First-principles data

Compound & System & Theory & Remark & Shortest bond length Co-Co [Å] & Longest bond length Co-Co [Å] & Bond length Co-Si (to the adsorbate) [Å] \\
\hline
pristine cobalt (0001) substrate & surface Co atom (bonded to 9 Co, and to Si of the adsorbate; level with the adsorbate-free surface's top heavy atom) beside the adsorbed product of the step SiCl4 → SiCl3* + Cl*, coverage 1.19 per nm² & r²SCAN+rVV10 & the product may have lower forms & 2.39 & 2.50 & 2.18 \\